Simulation summary

* thermal ALD of Ni on Ni(111) from NiCp2, then HCOOH, doses: 10 Pa for 2 s then 100 Pa for 10 s, with 5 s purges: a mean-field microkinetic model on optB88-vdW//rev-vdW-DF2 (worse than guessing on published processes) (remark: this model missed its lab check; the model has no sink for the precursor's carbon, so any that stays limits growth; no growth of Ni, with solid C favoured; that may be false, as this functional puts deposition too far uphill; not yet steady; a gap in growth may be false, as a full layer can jam in the model) net Ni growth per cycle at 100 °C 0.057 atoms/nm²
* Ni(iPr-amd)2/SiH4 thermal ALD of NiSi on Ni/Si-terminated NiSi(111), doses: 10 Pa for 2 s then 100 Pa for 10 s, with 5 s purges, iPr-amd: N,N'-diisopropylacetamidinate: a mean-field microkinetic model on optB88-vdW//rev-vdW-DF2 (worse than guessing on published processes) (remark: this model missed its lab check; growth from the precursor alone may be false; the precursor already loosens a ligand as it lands; the model has no sink for the precursor's carbon, so any that stays limits growth; no growth of NiSi, with solid C favoured; that may be false, as this functional puts deposition too far uphill; not yet steady) net Ni growth per cycle at 400 °C 0.027 atoms/nm², net Si growth per cycle at 400 °C 0.054 atoms/nm²
* thermal ALD of Ni2Si on Ni-terminated δ-Ni2Si(100) (axes b < a < c) from Ni(CH2CHCH2)2, then SiH2I2, doses: 10 Pa for 2 s then 100 Pa for 10 s, with 5 s purges: a mean-field microkinetic model on rev-vdW-DF2 (worse than guessing on published processes) (remark: this model missed its lab check; growth from the precursor alone may be false; the precursor already loosens a ligand as it lands; the model has no sink for the precursor's carbon, so any that stays limits growth; some by-products' volatility is assumed; saturation is unsure, as dense layers rebuild the surface; by-products leave only because the model's crowding weakens their binding; unlimited, CVD-like growth from an endless supply of gas, off the film's composition, with solid C favoured; the amount may depend on the film's assumed reach) net Ni growth per cycle at 300 °C 580 atoms/nm²